Calculated properties

Compound, Space group, Theory, Remark, Electron effective mass m* [m_0]
Mg3Sn2Se5, R-3m, r²SCAN, -, 0.27
ordered Ga1.5Al1.5BAs4, R3m, HSE, -, 0.24
LaAlTa2O8, P2/m, GGA-PBEsol, doubtful, 0.99
CaAg2S2, P-3m1, TASK, -, 0.26
ordered LiBa0.5Sr0.5Sb, P-3m1, AM05, -, 0.35
Pb2SnCdSe4, Pm, WC, -, 0.43
NaCu3SSe, P3m1, r2SCAN+SOC, -, 0.28
LuGaO3, R-3c, r²SCAN, -, 0.40
Rb2NaLuF6, I4/m, r²SCAN, -, 0.50
SrLu2Se4, Fd-3m, SOGGA, -, 0.45
Mg2Nb2O7, C2/m, MS1, -, 2.01
SrS2O6, R3, r2SCAN+D3(BJ)-ATM, -, 0.93